transition-state theory on r2SCAN+rVV10 run on isolated Mn adatom on NH-terminated TiN(111) (1 ML NH on the sites of the next N layer) (remark: this method missed its lab check on barriers; functionals disagree on its spin; an idealized termination) finished: rate per path of hopping in the easiest direction (25 °C) = 1100 s⁻¹, rate per path of hopping in the easiest direction (100 °C) = 96000 s⁻¹, rate per path of hopping in the easiest direction (250 °C) = 1.5e+07 s⁻¹, rate per path of hopping in the easiest direction (400 °C) = 2.5e+08 s⁻¹